Calculations on Ca2TiMnO6 in P4/mmm (at 8 GPa) with DFT (LDA) (remark: not the ground state) yield a maximum local spin moment of 2.439 μ_B.
With Tersoff (force field), we obtain for Ge2Si in C2/m (remark: without LO-TO splitting) a highest optical phonon frequency at Γ of 498 cm^-1.
Calculations on a sheet of Zr2VSe6 with DFT (LDA) yield a calculated electronic band gap of 0.00 eV.
Calculations on La5AgPb3 in P63/mcm (+2.4% biaxial strain in the (10-10) plane) with PBE+D3(BJ) (remark: doubtful) yield a D(E) averaged from about 0.4 eV below to about 0.4 eV above E_F of 0.951 states/eV per atom.
Calculations on CoPtSi2 in Pmc21 with DFT-PBE yield a lattice parameter along the a axis of 3.395 Å, a lattice parameter b of 5.960 Å, a c-axis length of 5.320 Å, a D_calc of 9.569 g/cc, an average nearest-neighbor distance ⟨d_NN⟩ of 2.309 Å and a minimum distance from Co to its nearest neighbors of 2.278 Å.
Calculations on Sn3GeSi2N8 in Pm (+1.5% biaxial strain in the (100) plane) with DFT (LDA) (remark: doubtful) yield a hole effective mass m_h* harmonically averaged over directions of 1.774 mₑ.
Calculations on ZrHfCN in Pm with PET-OMat-S (machine-learned potential) yield a volume per atom of 12.4 Å3/atom.
With DFT-PBEsol, we obtain for vacancy-ordered double perovskite cesium tellurium iodide a volume per atom of 43.5 Å3/atom.
With DFT-PBEsol, we obtain for ordered Sc0.75In0.25N in Pm-3m a volume per atom of 11.5 Å3/atom.
With DFT-PBE, we obtain for B3 beryllium sulfide (-2% axial strain in the [001] direction) a hole effective mass m_h* harmonically averaged over directions of 0.458 mₑ, an elastic strain energy of 2.228 meV/atom and a uniaxial tensile stress (negative in compression) of -2.403 GPa.
Calculations on germanium antimonide in P4/mmm with DFT-PBE yield a D_calc of 6.366 g/cc, an average nearest-neighbor distance ⟨d_NN⟩ of 2.920 Å, a lattice parameter along the a axis of 2.947 Å, a c-axis length of 5.840 Å and a min. NN distance for Ge of 2.920 Å.
Calculations on Pb2CGe in P-4m2 with MACE-MPA-0 (machine-learned potential) yield a ΔH_f of 0.89 eV atom⁻¹.